DFT results

## YbMgGe (Pnma), (100) surface, 10.8 Å film
DFT (PBEsol) results
surface energy γ: 1.05 J/m2

## α-rhombohedral elemental boron (101̄1) surface, 4.0 Å film
HISS results
remark: doubtful: it includes the strain energy of another functional's geometry
surface energy γ: 2.68 J/m2

## Al₃As₂Sb (101̄0) surface (P6₃mc), 10.7 Å film
DFT-LDA results
remark: doubtful: it includes the strain energy of another functional's geometry
surface energy γ: 0.68 J/m2

## Cr₆Ta₇ (101̄1) surface (R3̄m), 12.6 Å film
HSEsol results
remark: doubtful: it includes the strain energy of another functional's geometry
surface energy γ: 3.44 J/m2

## BaAg2SiS2Te2 (C2), (100) surface, 10.7 Å film
r2SCAN+SOC results
remark: doubtful: it includes the strain energy of another functional's geometry
surface energy γ: 0.23 J/m2

## CoSrNa₂O₄ (100) surface (I4̄), 5.7 Å film
HSE06 hybrid DFT results
surface energy γ: 0.63 J/m2

## Ge₄C (110) surface (C2/m), 10.8 Å film
AM05 results
remark: doubtful: it includes the strain energy of another functional's geometry
surface energy γ: 0.93 J/m2

## CuScSSe (110) surface (C2/m), 10.7 Å film
r2SCAN+SOC results
remark: doubtful: it includes the strain energy of another functional's geometry
surface energy γ: 0.67 J/m2